crystal  space group  case  functional  remark  result
B2 Ga2 In1 N5  P1  -  GGA-PBEsol  doubtful: it relaxed to a cell whose proportions differ from the given one's by over 8%  energy of mixing ΔE_mix (reference states: InGa4N5 and InB4N5, both in space group Cm) 90.45 meV atom⁻¹; harmonic mean of the directional hole effective masses 1.177 m₀
Cu1 In1 Pd2  I4/mmm  (1 0 0)-oriented surface, slab thickness = 10.1 Å  optB88-vdW  doubtful  electron work function 4.75 eV